DFT results

PBE predicts that trigonal TaNb2C3(10-10) surface [P-3m1] (thickness t = 8.2 Å) (remark: doubtful: it includes the strain energy of another functional's geometry) has a surface energy of 3.2 J/m².
r²SCAN predicts that orthorhombic Ti2PtNiSi2(100) surface [Pmn21] (thickness t = 5.6 Å) has an electronic density of states near the Fermi level (within about 0.2 eV) of 0.881 states/eV per atom.
PET-OMAD-S (machine-learned potential) gives hexagonal TiSiC2(10-10) surface [P63mc] (thickness t = 8.3 Å) a surface energy of 1.7 J/m².
WC predicts that trigonal HgTe(10-10) surface [P3221] (thickness t = 5.5 Å) has an ionization potential of 4.0 eV. As measured, HgTe (F-43m) has an ionisation energy of 5.5 eV (photoelectric threshold).
PBE gives the (111) surface of Au [Im-3m] (12.4 Å film) a surface energy of 0.9 J/m². When Au (fcc, Fm-3m) is measured, the mean surface energy is 1.4 J/m² (solid surface tension).
r2SCAN+D4 predicts that a neutral interstitial Li atom in tetragonal BSbO4 [I-4] (24 atoms/cell) has a total spin magnetic moment of the cell of 1 μB and a highest spin moment of any atom of 0.232 μB.
revPBE gives a slab model of the (001) surface of Ta2WSi6 (t_film ≈ 13 Å, surface ∥ parent {0001}_hex) a calculated energy band gap of 0.0 eV.
PBE gives a neutral Ge vacancy (site 2 of 5) in Ge5Si7 [Cm] (24-atom cell) a mean outward relaxation of the nearest neighbours around the defect of -0.053 Å and a largest displacement magnitude among host-lattice atoms of 0.412 Å.
PBE predicts that trigonal InAl2As3(11-20) surface [P3m1] (thickness t = 6.2 Å) has an ionization potential of 5.2 eV.
PBE+U gives a neutral Ti interstitial in ZrTi3O8 [Pm] (24-atom cell) a total spin magnetic moment of the cell of 2 μB and a highest spin moment of any atom of 0.939 μB.
PET-OMAD-S (machine-learned potential) predicts that trigonal AuCuSn2 [P-3m1] has a GH of 28.23 GPa, a modulus of elasticity (Hill average) of 76.26 GPa, an elastic stiffness c11 of 111.2 GPa, an elastic stiffness c12 of 72.67 GPa, an elastic stiffness c13 of 62.51 GPa and an elastic stiffness c33 of 151.5 GPa.
PBEsol predicts that cubic Al [Fm-3m] has an electronic density of states near the Fermi level (within about 0.4 eV) of 0.399 states/eV per atom.
PBE gives the (110) surface of Ta2W2Mo [I4mm] (9.1 Å film) a work function Φ of 4.7 eV.
PW91 predicts that a slab model of the (001) surface of Mo2Fe (~13 Å slab cut parallel to the {110} planes of the cubic parent structure) has a magnetic moment per atom of 0.7 μB/atom.
PBE+D3(BJ) predicts that CuAu-ordered Ga2AsP [P-4m2] has a compression modulus of 77 GPa.
LDA+U predicts that tetragonal Sr2CoMnO5 [P4/mmm] has a highest spin moment of any atom of 3.566 μB.